{"formula": "Sr3Zn2In", "sg": "Cmmm", "xc": "r2SCAN meta-GGA", "DOS(E_F) [per eV per atom]": 0.65}
{"formula": "Cu7 O12 Y1", "sg": "No. 204", "xc": "r2SCAN meta-GGA", "T_N [K]": 501, "mean-field transition temperature T_MF [K]": 684, "Curie–Weiss temperature [K]": -691, "energy width of the spin-wave spectrum [meV]": 357, "maximum magnon velocity v_max [km s⁻¹]": 110}
{"formula": "Cu1 Ni5", "sg": "No. 187", "xc": "r2SCAN + SOC", "magnetocrystalline anisotropy constant [MJ/m³]": -1.32, "magnetic anisotropy energy (MAE) [meV per magnetic atom]": -0.11}
{"formula": "C2HK5N4", "sg": "No. 130", "xc": "r2SCAN+rVV10", "electric field gradient V_zz at H [×10²¹ V/m²]": 0.018, "η_Q(H)": 0.00, "absolute value of the nuclear quadrupole coupling constant of hydrogen [MHz]": 0.0012, "max. NQR freq. (H) [MHz]": 0.0009}